First-principles data

HSE06 ΔSCF on r2SCAN+rVV10 geometries run on non-crystalline HfO2 carrying 6.7 OH per nm² of surface, N atom (in C11H24HfN3; bonded to H, 2 C and Hf; donating an H bond to O) of reacted HfCp(NMe2)3 (split into C9H17HfN2 (on O) and C2H7N (with H from the slab, with no bond to the surface)), coverage 0.84 per nm² (remark: not checked against measurements; one small patch, and a learned potential made the glass; other products may be lower) finished: core-level shift of N 1s, referenced to N bonded to 2 C and Hf in isolated HfCp(NMe2)3, mean of 3 such atoms = 0.64 eV